Calculated properties

epsilon-titanium monoxide / phonons alone in r²SCAN, at 300 K / electron λ_mfp (300 K, r2SCAN, any SOC correction applied) 24.3 nm / phonon contribution to the electrical resistivity at room temperature at the r2SCAN level, with any spin-orbit coupling (SOC) correction included 24.83 μΩ cm
3R-calcium disilicide in R-3m / phonons alone in r²SCAN, at 300 K / electron λ_mfp (300 K, r2SCAN, any SOC correction applied) 14.8 nm / phonon contribution to the electrical resistivity at room temperature at the r2SCAN level, with any spin-orbit coupling (SOC) correction included 40.81 μΩ cm